Computed values

Formula, Symmetry, System, Method, Remark, Valence band maximum below the vacuum level [eV]
Ga2GeTe, I-42d, "(110) surface, 12.6 Å film", WC, -, 4.53
Co2P2O7, P21/c, "(010) surface, 4.8 Å film", DFT-r2SCAN, not the ground state, 6.45
MgCd2Hg2Se5, I-4m2, "(100) surface, 8.6 Å film", mTASK, -, 5.71
(010) K2W2O7 surface, P2_1/c, film thickness 6.9 Å, DFT (LDA), -, 5.90
RhSbSe4, C2/m, "atomically thin sheet, layer count 1", HISS+SOC, -, 6.48
(010) Sc2InN3 surface, Pmmn, film thickness 4.5 Å, DFT-PBEsol, -, 3.91
HfSnO4, -, "film with its surfaces parallel to the (001) planes, ca. 10 Å thick, in the ordered crystal's own setting, outermost O sites occupied by S", DFT-PBEsol, -, 6.71
(010) ordered Mg0.5Cd0.25Hg0.25Se surface, Cm, film thickness 10.7 Å, HISS+SOC, -, 6.63
TiSe2, Fd-3m, "(001) surface, 12.6 Å film", r²SCAN+SOC, -, 5.61
(001) AuBiO2 surface, P2_1/m, film thickness 11.8 Å, DFT-PBEsol, -, 4.77
Cu2GeS2Se, Imm2, "(010) surface, 16.8 Å film", GAM, -, 4.64
(11-20) WMo2AlN4 surface, P3m1, film thickness 5.9 Å, DFT-HSE06, -, 4.10